NbMoSe4 (space group R3m, No. 160), SL with (m, n) = (1, 1); r2SCAN+D3(BJ); ρ_calc: 6.636 g/cc; mean NN distance: 2.561 Å; unit-cell edge length a: 3.383 Å; c-axis length: 38.23 Å; average distance from Mo to its 6 nearest neighbors: 2.542 Å; average distance from Nb to its 6 nearest neighbors: 2.580 Å